Simulation summary

Fe2CoAl4 (I4/mmm), In substituting for Al, 1 in 16
functional: HSE06 hybrid DFT
substitution energy: 1.7 eV